First-principles data

Formula	Space group	Case	Method	Remark	Result
monoclinic Ga$_{3}$Sc$_{2}$BN$_{6}$	#8	-	PET-OMat-S (machine-learned potential)	without LO-TO splitting	highest zone-center phonon frequency 977 cm⁻¹
InGaS2	R3m	-	GW (G₀W₀@PBE)	-	calculated smallest direct gap 1.873 eV
monoclinic Al$_{3}$CuTi$_{2}$	#8	biaxially strained by -0.75% in the (010) plane	r²SCAN	-	lattice constant a 8.972 Å; lattice constant b 3.855 Å; lattice constant c 5.555 Å; density 4.439 g/cm³; mean distance to the nearest neighbour 2.682 Å; shortest distance from Ti to its first shell of neighbours 2.688 Å
PbSrPBr	-	atomically thin sheet	GGA-PBEsol	-	mean distance to the nearest neighbour 2.886 Å; height between the outermost atoms 5.002 Å; lattice constant a 4.190 Å; mean distance from the Br site to its 3 nearest neighbours 2.979 Å
tetragonal Co$_{4}$Li$_{3}$O$_{4}$F$_{3}$	#139	biaxially strained by +1% in the (001) plane	PET-OMat-S (machine-learned potential)	-	energy relative to the unstrained cell 1.284 meV/atom; mean in-plane stress, positive in tension 2.128 GPa
Li2Mn3TaO8	R-3m	-	PBE+U	-	formation energy -2.40 eV per atom
wurtzite magnesium selenide	#186	-	PBE+D3(BJ)	-	shear modulus (Hill average) 14.05 GPa; Young's modulus (Hill average) 38.53 GPa; elastic constant C11 70.92 GPa; elastic constant C12 43.82 GPa; elastic constant C13 37.64 GPa
orthorhombic ordered Zr$_{0.125}$Hf$_{0.875}$Si	#47	-	MS2	doubtful: it includes the strain energy of another functional's geometry	formation energy -0.39 eV per atom